Calculated properties

r²SCAN with spin–orbit coupling gives free holes in beta-Er2Si2O7 a Seebeck coefficient at 300 K and a carrier concentration of 1e+18 cm⁻³ of 686 μV K⁻¹, a Seebeck coefficient at 300 K and a carrier concentration of 1e+19 cm⁻³ of 488 μV K⁻¹, a Seebeck coefficient at 300 K and a carrier concentration of 1e+20 cm⁻³ of 295 μV K⁻¹ and a Seebeck coefficient at 300 K and a carrier concentration of 1e+21 cm⁻³ of 132 μV K⁻¹.